DFT results

With PBEsol, we obtain for the band of the rock of CH3 bonded to Si (mixed with the antisymmetric Si-C stretch of CH3 bonded to Si; the 2nd highest in wavenumber of 3 such; 2 modes per cell) at the reacting site after the step Si-H* + SiMe3(NMe2) → Si-SiMe3* + HNMe2 on H-passivated Si0.5Ge0.5(100)-2×1 surface with one H atom per dimer atom (simulation cell of 1.2 nm²) (remark: not checked against measurements; one random arrangement of the alloy; the product may have lower forms) an infrared intensity (per cell, field normal to the surface) of 0.8 km/mol. With PBEsol, we obtain for the band of the O-C stretch of CH3 bonded to O (3 modes per cell) at the reacting site after the step N-H* + Hf(OMe)4 → N-Hf(OMe)3* + MeOH on (0001) surface of β-Si3N4 bearing 6.0 NH2 and 6.0 NH per square nanometer (simulation cell of 1.5 nm²) (remark: not checked against measurements; the product may have lower forms) an infrared intensity (per cell, field normal to the surface) of 22 km/mol. With PBEsol, we obtain for the band of the O-H stretch of OH bonded to Si (2 modes per cell) at the reacting site before the step O-H* + Hf(NEtMe)4 → O-Hf(NEtMe)3* + HNEtMe on Si(100)-(2×1), with one OH and one H on each dimer, and every OH on the same side of the row (1.2 nm² cell) (remark: not checked against measurements; rough, from few k-points) an infrared intensity (per cell, summed over both in-plane directions) of 140 km/mol. With PBEsol, we obtain for the band of the antisymmetric N-C stretch of CH3 bonded to N (mixed with the rock of CH3 bonded to N; the higher in wavenumber of 2 such; one mode per cell) at the reacting site after the step O-H* + HfCp(NMe2)3 → O-Hf(C5H5)(NMe2)2* + HNMe2 on α-cristobalite SiO2(101) surface with 4.9 single silanol groups per nm² (simulation cell of 1.6 nm²) (remark: not checked against measurements; the product may have lower forms; rough, from few k-points) an infrared intensity (per cell, summed over both in-plane directions) of 13 km/mol. With PBEsol, we obtain for the band of the O-H stretch of OH bonded to two Hf (one mode per cell) at the reacting site after the step OH* + EtSH → SEt* + H2O on hydroxylated m-HfO2(-111) with 2.3 terminal and 2.3 bridging OH groups per nm² (simulation cell of 1.3 nm²) (remark: not checked against measurements; the product may have lower forms; rough, from few k-points) an infrared intensity (per cell, summed over both in-plane directions) of 64 km/mol. Calculations on the band of the scissor of NH2 bonded to Ga (the 4th highest in wavenumber of 4 such; 3 modes per cell) on GaN(0001), with NH2 on three in four of the top Ga atoms and NH3 on the rest (1.0 nm² cell) with r²SCAN+rVV10 (remark: not checked against measurements; the slab has an unscreened polarization field) yield an infrared intensity (per cell, field normal to the surface) of 20 km/mol. Calculations on the band of the antisymmetric stretch of H bonded to two Si (one mode per cell) at the reacting site after the step Cl* + H* → HCl(g) (with both atoms from the first of two neighbouring top atoms that aren't dimerised (SiH-Cl and SiH-H); each site atom also has an outer H) on otherwise H-covered Ge(001)-2×1, with its top layer of Si (simulation cell of 2.6 nm²) with r²SCAN+rVV10 (remark: not checked against measurements; this method's intensities are noisy on Si and Ge, and weak ones by twofold or more; the product may have lower forms) yield an infrared intensity (per cell, field normal to the surface) of 2.0 km/mol. With PBEsol, we obtain for the band of the bend of AsH bonded to Al and C (mixed with the skeletal bend at C bonded to As and three C; the lower in wavenumber of 2 such; one mode per cell) at the reacting site after the step AsH2C(CH3)3(g) → AsHC(CH3)3* + H* (at two bonded surface atoms (bare Al and bare As)) on clean AlAs(110) (simulation cell of 1.4 nm²) (remark: not checked against measurements; the product may have lower forms) an infrared intensity (per cell, field normal to the surface) of 0.8 km/mol. With r²SCAN+rVV10, we obtain for the band of the Al-F stretch of F bonded to Al (the lower in wavenumber of 2 such; 2 modes per cell) on a-Al2O3 with an areal F density of 7.2 atoms nm⁻² (simulation cell of 1.1 nm²) (remark: not checked against measurements; one small patch, and a learned potential made the glass) an infrared intensity (per cell, field normal to the surface) of 43 km/mol. With r²SCAN+rVV10, we obtain for the band of the antisymmetric C-H stretch of CH3 bonded to N (the higher in wavenumber of 2 such; 3 modes per cell) at the reacting site after the step N-H* + Hf(NMe2)4 → N-Hf(NMe2)3* + HNMe2 on NH2/H-terminated AlN(10-10) (one NH2 on each surface Al, one H on each surface N) (simulation cell of 0.9 nm²) (remark: not checked against measurements; noisy force constants; the product may have lower forms) an infrared intensity (per cell, field normal to the surface) of 27 km/mol. With r²SCAN+rVV10, we obtain for the band of the skeletal bend at C bonded to two C and N (mixed with the skeletal bend at CH bonded to two C and Ru; the highest in wavenumber of 3 such; one mode per cell) at the reacting site after the step aniline → NHPh* + H* (aniline dissociates at a bond to H) on bare Ru(0001) (1.0 nm² cell) (remark: not checked against measurements; the product may have lower forms) an infrared intensity (per cell, field normal to the surface) of 0.0 km/mol. Calculations on the band of the torsion of CH3 bonded to Si (2 modes per cell) at the reacting site after the step O-H* + SiMe3(NMe2) → O-SiMe3* + HNMe2 on 4H-SiC(0001), with one OH on each top Si atom (1.0 nm² cell) with rev-vdW-DF2 (remark: not checked against measurements; an idealized termination; the product may have lower forms; less sure, as it couples to atoms that were held) yield an infrared intensity (per cell, field normal to the surface) of 0.2 km/mol.